| Crystal | Space group | Method | Bulk elastic modulus [GPa] |
|---|---|---|---|
| Na2Y2Sb2O | I4/mmm | r2SCAN+rVV10 | 63 |
| MgCd(BF4)F3 | R-3 | r2SCAN+rVV10 | 30 |